Computed values

[WC] CuCrS2 (space group #160), neutral sulfur-on-copper antisite (S_{Cu}), (0001)-oriented, in-plane biaxial strain of +3%, supercell size 28 atoms: net spin moment of the cell = 20 μB, largest spin moment on one atom = 2.699 μB
[RPBE] TaNbRu5Co (space group #71), substitutional vanadium on the niobium site, substitution level 1/4: density of states within about 0.4 eV of the Fermi level = 1.125 states/eV per atom
[PET-MAD-S 1.6 (machine-learned potential)] Ge3C (space group #156), neutral germanium vacancy defect (Vac_{Ge}) (site 5 of 6), 32-atom host supercell, C-rich regime: defect formation energy = 1.68 eV
[PET-OMat-S (machine-learned potential)] La2PtAu (space group Amm2), (010) surface, 5.9 Å film: surface energy = 0.86 J/m²
[GGA-PBEsol] orthorhombic Ag3Sn, substitutional palladium on the silver site (Pd_{Ag}) (site 1 of 2), substitution level 1/24: density of states within about 0.4 eV of the Fermi level = 0.271 states/eV per atom
[GGA-PBE] ordered In0.5Al0.5N (11-20) (space group #160), 6.7 Å thick: surface energy = 1.37 J/m²
[PET-OMAD-S+D3(BJ) (machine-learned potential)] BiSbSeTe2 (space group #160), two-dimensional (2D) nanosheet, 1 monolayer: cleavage energy = 0.70 J/m²
[GGA-PBE] ordered W0.6Mo0.4 (010) (space group #69), 4.5 Å thick: density of states within about 0.2 eV of the Fermi level = 1.062 states/eV per atom
[GGA-PBEsol] GaBSb2 (11-20) (space group #160), 4.0 Å thick: electron affinity = 4.16 eV
[HSE06@PBE] 6H-ZnS (10-10) (space group #186), 4.4 Å thick: ionization potential = 5.66 eV [measured: ZnS (phase not stated): ionisation energy 7.5 eV]
[rVV10] Ge2As2Te5 (space group #164), neutral tellurium-on-germanium antisite (Te_{Ge}), 36 atoms per supercell: mean outward shift of the defect site's first shell of neighbours = 0.117 Å, largest shift of a host atom = 0.127 Å
[MACE-MPA-0 (machine-learned potential)] RuRhGa2 (space group #225): volume = 13.9 Å³ per atom
[PET-OMAD-S (machine-learned potential)] Na4SnS4 (001) (space group #114), 7.0 Å thick: surface energy = 0.38 J/m²
[GLLB-SC] W3MoS7Te (space group #8), two-dimensional (2D) nanosheet, 2L: computed band gap = 1.41 eV
[MEAM (force field)] Nb4C3 (space group #160): volume = 12.9 Å³ per atom
[r²SCAN] Sc6TaNbO14 (space group #5) (remark: doubtful: the cell and its end members may not have kept one structure): energy of mixing from Sc3TaO7 and Sc3NbO7 in the C2221 structure = -0.068 meV/atom
[GGA-PBEsol] rock-salt PbTe (space group Fm-3m), (001) surface, 19.3 Å film: surface energy = 0.24 J/m²
[GGA-PBE] SiCO4 (010) (space group #9), 7.8 Å thick: surface energy = -0.15 J/m²
[LDA (VWN)] La2TiMoN4 (space group #187): density of states within about 0.4 eV of the Fermi level = 0.258 states/eV per atom
[GGA-PBEsol] PbZr2SnO8 (space group Cmm2): volume = 13.0 Å³ per atom
[r2SCAN+D3(BJ)] MgCl2 (space group #51), two-dimensional (2D) nanosheet, 1 monolayer: electron affinity = 2.42 eV
[r²SCAN] BaBe3O4 (space group #190), neutral beryllium vacancy defect (Vac_{Be}) (3-fold site), 64 atoms per supercell: net spin moment of the cell = 2 μB, largest spin moment on one atom = 0.426 μB
[GGA-PBEsol] WAsBr, substitutional phosphorus on the arsenic site (P_{As}) in a sheet, biaxial ε∥ = +2%, doping level 1 in 12 (remark: doubtful): ionization potential = 5.87 eV
[LDA] Co3NiSi2 (space group #11): energy of formation = -0.60 eV per atom
[GGA-PBE] TiSnSe4 (space group #10), two-dimensional (2D) nanosheet, 4L: work function = 5.70 eV
[LDA] HfTiSe4 (space group I41/amd), (110) surface, 9.3 Å film: computed band gap = 0.71 eV
[GGA-PBEsol] Na8TiSiO8 (space group P1): mean electron mass = 0.51 electron masses
[HSE06] GaAl3As2SbP (space group #6): computed band gap = 1.29 eV
[GGA-PBEsol] HfV2TiO8 (space group #47): energy of formation = -2.84 eV per atom
[GGA-PBEsol] PdAu (10-10) (space group #166), 4.9 Å thick: work function = 5.54 eV
[MACE-MPA-0 (machine-learned potential)] ordered ZnSe0.5Te0.5 (space group #31): volume = 26.6 Å³ per atom
[GGA-PBEsol] Ge11Si (space group #1): computed gap between filled and empty levels = 0.118 eV